First-principles data

dehydrated amorphous SiO2 surface exposing strained silicon atoms and bearing 1.4 free OH groups per square nanometer, surface Si atom (bonded to 3 O, and to C of the adsorbate; 1.4 Å below the adsorbate-free surface's top heavy atom) beside reacted AlMe2Cl (split into CH3AlCl (on O) and CH3 (on Si)), surface coverage 0.69 nm⁻²; r²SCAN+rVV10 (remark: one small patch, and a learned potential made the glass; the surface is metastable, as it has a lower form; other products may be lower); shortest Si–O bond 1.62 angstrom; longest Si–O bond 1.65 angstrom; r(Si_surf–C_ads) 1.84 angstrom